First-principles data

HSE06 on r2SCAN geometries run on amorphous InGaZnO₄ cooled from the melt at 270 K/ps, In atom (bonded to 6 O; 3.53 Å from the defect) (the higher in coupling of 2 such) at an O vacancy with one H 2.7 Å away (charge -1; as H on metal; the missing O was bonded to 1 In, 1 Ga and 1 Zn; the metals nearest to the vacant site are In at 1.3 Å, Ga at 1.6 Å, Zn at 2.7 Å, In at 3.1 Å and Ga at 3.4 Å) (remark: such values missed their lab check, which had only other elements; a learned potential made the glass; metals trap two of the electrons, and in HSE06 such forms are almost never as stable as charge +1; the sign means little, as η is near 1) finished: nuclear quadrupole interaction constant C_Q(¹¹⁵In) = -201 MHz
LAK on r2SCAN geometries run on non-crystalline In-Ga oxide of metal composition In:Ga = 1:2, In atom (with a share of the trapped electrons; neighbours O at 2.08, 2.23, 2.41 and 2.51 Å; nearest metal Ga at 2.69 Å; 1.58 Å from the defect) at an O vacancy holding one H (charge -1; as H on metal; the missing O was bonded to 1 In and 2 Ga; nearest metals Ga at 1.5 Å, In at 1.6 Å, Ga at 2.3 Å, Ga at 3.3 Å and In at 3.4 Å) (remark: such values missed their lab check, which had only other elements; a learned potential made the glass; metals trap two of the electrons, and in HSE06 such forms are almost never as stable as charge +1; the sign means little, as η is near 1) finished: nuclear quadrupole interaction constant C_Q(¹¹⁵In) = 326 MHz, η (EFG) = 0.96
HSE06 on r2SCAN geometries run on amorphous In-Ga oxide (In:Ga = 3:1), In atom (bonded to 5 O; 3.55 Å from the defect) at interstitial H (charge -1; as a hydroxyl; nearest metals In at 2.6 Å, In at 2.6 Å, In at 2.9 Å, In at 3.2 Å and In at 3.5 Å) (remark: such values missed their lab check, which had only other elements; a learned potential made the glass; metals trap two of the electrons, and in HSE06 such forms are almost never as stable as charge +1; the sign means little, as η is near 1) finished: nuclear quadrupole interaction constant C_Q(¹¹⁵In) = 293 MHz
r2SCAN meta-GGA run on amorphous mixed oxide of indium, gallium and zinc in the atomic proportions 3:2:1, In atom (bonded to 5 O; 2.67 Å from the defect) at an O vacancy (charge +2; the missing O was bonded to 4 In; nearest metals In at 2.4 Å, In at 2.4 Å, In at 2.6 Å, In at 2.7 Å and Ga at 3.3 Å) (remark: such values missed their lab check, which had only other elements; a learned potential made the glass; includes a lasting rearrangement of the glass) finished: nuclear quadrupole interaction constant C_Q(¹¹⁵In) = 179 MHz, η (EFG) = 0.56
LAK on r2SCAN geometries run on amorphous In-Zn oxide (In:Zn = 5:1), In atom (bonded to 5 O; 3.63 Å from the defect) at interstitial H (charge -1; as H on metal; nearest metals In at 1.8 Å, In at 1.9 Å, Zn at 2.2 Å, Zn at 3.5 Å and In at 3.5 Å) (remark: such values missed their lab check, which had only other elements; a learned potential made the glass; usually not the lowest form at this charge) finished: nuclear quadrupole interaction constant C_Q(¹¹⁵In) = 325 MHz
LAK on r2SCAN geometries run on amorphous mixed oxide of indium, gallium and zinc in the atomic proportions 10:1:1, In atom (bonded to 6 O at 2.07 to 2.26 Å), non-defective cell, melt-quench realization 6 (remark: such values missed their lab check, which had only other elements; a learned potential made the glass) finished: nuclear quadrupole interaction constant C_Q(¹¹⁵In) = -90 MHz
HSE06 on r2SCAN geometries run on amorphous form of In₂O₃, In atom (bonded to 6 O; 3.83 Å from the defect) at an O vacancy (charge 0; the missing O was bonded to 4 In; nearest metals In at 2.0 Å, In at 2.1 Å, In at 2.3 Å, In at 2.8 Å and In at 3.4 Å) (remark: such values missed their lab check, which had only other elements; a learned potential made the glass; the structure isn't a minimum in HSE06; it may ionize in a larger cell) finished: nuclear quadrupole interaction constant C_Q(¹¹⁵In) = 190 MHz
r2SCAN meta-GGA run on non-crystalline In-Ga oxide of metal composition In:Ga = 2:1, In atom (bonded to 6 O; to 7 O without the defect; 2.38 Å from the defect) at an O vacancy (charge 0; the missing O was bonded to 2 In and 2 Ga; nearest metals Ga at 1.6 Å, In at 2.1 Å, Ga at 2.2 Å, In at 2.4 Å and Ga at 3.4 Å) (remark: such values missed their lab check, which had only other elements; a learned potential made the glass; the structure isn't a minimum in HSE06) finished: nuclear quadrupole interaction constant C_Q(¹¹⁵In) = -277 MHz, η (EFG) = 0.19
LAK on r2SCAN geometries run on amorphous In-Ga oxide (In:Ga = 1:5), In atom (bonded to 5 O at 2.10 to 2.40 Å), defect-free, quenched sample 4 (remark: such values missed their lab check, which had only other elements; a learned potential made the glass) finished: nuclear quadrupole interaction constant C_Q(¹¹⁵In) = 204 MHz
r2SCAN with semicore states run on non-crystalline In-Zn oxide of metal composition In:Zn = 2:1, In atom (bonded to 6 O at 2.08 to 2.35 Å), non-defective cell, melt-quench realization 6 (remark: such values missed their lab check, which had only other elements; a learned potential made the glass) finished: nuclear quadrupole interaction constant C_Q(¹¹⁵In) = -216 MHz
LAK on r2SCAN geometries run on amorphous In-Ga-Zn oxide (In:Ga:Zn = 4:1:1), In atom (bonded to 6 O at 2.14 to 2.26 Å), defect-free, quenched sample 5 (remark: such values missed their lab check, which had only other elements; a learned potential made the glass; the sign means little, as η is near 1) finished: nuclear quadrupole interaction constant C_Q(¹¹⁵In) = 126 MHz
LAK on r2SCAN geometries run on amorphous mixed oxide of indium, gallium and zinc in the atomic proportions 5:1:6, In atom (bonded to 5 O at 2.10 to 2.23 Å), non-defective cell, melt-quench realization 7 (remark: such values missed their lab check, which had only other elements; a learned potential made the glass) finished: nuclear quadrupole interaction constant C_Q(¹¹⁵In) = 167 MHz
LAK on r2SCAN geometries run on amorphous In-Ga oxide (In:Ga = 1:1), In atom (bonded to 5 O and 1 H; to 5 O without the defect; 1.94 Å from the defect) at an O vacancy holding two H (charge 0; as two H on metals; the missing O was bonded to 2 In and 2 Ga; nearest metals Ga at 2.2 Å, Ga at 2.2 Å, In at 2.3 Å, In at 2.8 Å and In at 3.4 Å) (remark: such values missed their lab check, which had only other elements; a learned potential made the glass; the sign means little, as η is near 1) finished: nuclear quadrupole interaction constant C_Q(¹¹⁵In) = 122 MHz
r2SCAN meta-GGA run on amorphous mixed oxide of indium, gallium and zinc in the atomic proportions 3:1:1, In atom (bonded to 5 O; 3.32 Å from the defect) at an O vacancy with one H 2.7 Å away (charge -1; as H on metal; the missing O was bonded to 2 In and 1 Ga; the metals nearest to the vacant site are In at 1.5 Å, Ga at 1.7 Å, In at 2.9 Å, Zn at 3.2 Å and In at 3.3 Å) (remark: such values missed their lab check, which had only other elements; a learned potential made the glass; metals trap two of the electrons, and in HSE06 such forms are almost never as stable as charge +1; includes a lasting rearrangement of the glass) finished: nuclear quadrupole interaction constant C_Q(¹¹⁵In) = 156 MHz, η (EFG) = 0.59
LAK on r2SCAN geometries run on non-crystalline In-Zn oxide of metal composition In:Zn = 1:5, In atom (bonded to 5 O and 1 H; to 6 O without the defect; 2.00 Å from the defect) at an O vacancy holding one H (charge +1; as H on metal; the missing O was bonded to 2 In and 1 Zn; nearest metals Zn at 2.0 Å, In at 2.1 Å, In at 2.5 Å, Zn at 2.8 Å and Zn at 3.2 Å) (remark: such values missed their lab check, which had only other elements; a learned potential made the glass) finished: nuclear quadrupole interaction constant C_Q(¹¹⁵In) = -152 MHz
HSE06 on r2SCAN geometries run on amorphous mixed oxide of indium, gallium and zinc in the atomic proportions 3:1:2, In atom (bonded to 6 O; 2.96 Å from the defect) at interstitial H (charge -1; as a hydroxyl; nearest metals Ga at 2.3 Å, Zn at 2.6 Å, In at 2.7 Å, Ga at 2.8 Å and In at 2.8 Å) (remark: such values missed their lab check, which had only other elements; a learned potential made the glass; it may ionize in a larger cell; metals trap two of the electrons, and in HSE06 such forms are almost never as stable as charge +1) finished: nuclear quadrupole interaction constant C_Q(¹¹⁵In) = -128 MHz
HSE06 on r2SCAN geometries run on amorphous In-Ga-Zn oxide (In:Ga:Zn = 2:3:1), In atom (bonded to 5 O and 1 H; to 5 O without the defect; 1.99 Å from the defect) at interstitial H (charge -1; as H on metal; nearest metals Ga at 1.9 Å, Ga at 2.0 Å, In at 2.0 Å, Zn at 2.6 Å and In at 3.3 Å) (remark: such values missed their lab check, which had only other elements; a learned potential made the glass; usually not the lowest form at this charge) finished: nuclear quadrupole interaction constant C_Q(¹¹⁵In) = -126 MHz